Q: What does HSE06 on r2SCAN geometries give for interstitial F at the Frank partial of vacancy type in silicon (Si) (space group Fd-3m) (Burgers vector 1/3⟨111⟩, line along ⟨110⟩, fault plane (111), core structure: 5/7 ring, with every atom fourfold, one defect per 15.4 Å of line) (remark: not checked against measurements)?
A: The ground-state charge of the core-segregated defect with EF at the middle of the band gap is 1 e, the stable q (bulk site, EF − EV = Eg/2) is 1 e, the (+1/-1) transition level above the bulk valence band maximum for the defect at the dislocation core is 0.81 eV and the (+1/-1) transition level above the bulk valence band maximum for the defect in bulk material is 0.83 eV.

Q: What does HSE06 on r2SCAN geometries give for tungsten replacing silicon at the carbon-core 90° Shockley partial basal dislocation in silicon carbide (SiC) (space group P6₃mc) (4H polytype, Burgers vector 1/3⟨1-100⟩, line along ⟨11-20⟩, glide plane (0001), core structure: glide set, with the single-period reconstruction, one defect per 12.3 Å of line) (remark: not checked against measurements)?
A: The ground-state charge of the core-segregated defect with EF at the middle of the band gap is 0.00 e, the stable q (bulk site, EF − EV = Eg/2) is 1 e, the (+2/0) transition level above the bulk valence band maximum for the defect at the dislocation core is 0.80 eV, the (+2/+1) transition level above the bulk valence band maximum for the defect in bulk material is 1.03 eV, the (+1/0) transition level above the bulk valence band maximum for the defect in bulk material is 1.69 eV and the (0/-1) transition level above the bulk valence band maximum for the defect in bulk material is 3.13 eV.